NiSr2O3Cl in P4/nmm, double counting: following, kelvin: 600 by PBEsol+DMFT at 600 K, paramagnetic → PM-phase electronic gap within DMFT 0.0 eV, mass renormalisation factor within DMFT 2.8, electronic specific heat coefficient γ per formula unit from dynamical mean-field theory 34.7 mJ/(mol K²), maximum persistent local moment μ_loc (one Cartesian component, paramagnetic DMFT) 0.9 μB, largest equal-time local moment along one axis in DMFT 1.44 μB
NiTm2BaO5 in Immm by r2SCAN+U (remark: 4f moments left out) → highest magnetic moment on any atom 1.60 μB, magnetization 0.00 T, energy of the lowest non-ferromagnetic order relative to the ferromagnetic state -60 meV per magnetic atom
CsRb2Mo3Re3As6 in Amm2, no spin by r2SCAN → enthalpy of formation -0.4 eV atom⁻¹
BiLa2Sb in R-3m by r2SCAN+rVV10 → density 7.10 g/cm³, E_coh 4.86 eV atom⁻¹, N(EF) 0.078 per eV per atom